Within r2SCAN, CaAl3C2N (space group P63/mmc, hexagonal) is found to have a shear modulus G of 118 GPa and a Young's modulus of 281 GPa.